Computed values

At the rev-vdW-DF2 level, F out-diffusion at the Si-terminated C54-TiSi₂(111) surface (axes a < b < c, the most weakly bound atom of an adsorbed layer of 10.3 F atoms/nm² (7 per cell), with the others left on the surface, from its most stable site 2.15 to 4.3 Å deep to that up to 2.15 Å deep) (remark: not checked against measurements; the clean surface is partly reconstructed; the layer reconstructs the surface, and other reconstructions may be lower; metastable, as a structure with a displaced host atom lies lower; the saddle leads to a state with a displaced host atom) shows a ZPE-uncorrected overall barrier of 0.16 eV, a shift in activation energy due to zero-point vibrations of -0.02 eV and a rate prefactor ν at 300 °C of 6.3e+12 s⁻¹. At the RPBE//r²SCAN+rVV10 level, the etch step *RuO2 + *F → RuO2F(g) (the Ru is an adatom, and takes F from the terrace) on Ru(0001) with 4.0 F per nm² on its terrace (1.01 nm² cell) (remark: not checked against measurements; a lower path may exist; the open-shell product is less sure; the products lie above the transition state; the saddle covers only part of the step) shows a max_(i<j) (Ej − Ei) along the reaction path, including desorption of 2.71 eV. According to r²SCAN+rVV10, the reaction SiH4(g) + Cl* → SiH3* + HCl(g) (exchange with a surface group; the two bonds swap partners) at a surface Ge atom next to Ge on chlorine-passivated silicon (001) surface with 2×1 periodicity (periodic surface cell, 2.36 nm²) (remark: not checked against measurements; includes a rearrangement after desorption; other bonds change too) has a ΔE‡_overall, largest rise from any state to a subsequent one, desorption step included of 1.59 eV. According to rev-vdW-DF2//r²SCAN+rVV10, the etch step *ReCl2 + *Cl → ReCl3(g) (the Re is an adatom, and takes Cl from the terrace) on Re(0001) with a terrace Cl coverage of 5.7 nm⁻² (1.05 nm^2 surface supercell) (remark: not checked against measurements; the open-shell product is less sure) has a max_(i<j) (Ej − Ei) along the reaction path, including desorption of 5.50 eV.